{"formula": "orthorhombic IrF₆", "xc": "r2SCAN+rVV10", "sizes of spin moments (with spin-orbit coupling, Ir) [μB]": 1.15, "sizes of spin moments (with spin-orbit coupling, F) [μB]": 0.18}
{"formula": "Pd₁₅In₄Bi", "sg": "P4/mmm, No. 123", "xc": "DFT-r2SCAN", "reflectance (450 nm) [%]": 63, "reflectance (550 nm) [%]": 64, "reflectance (633 nm) [%]": 65, "reflectance (650 nm) [%]": 65}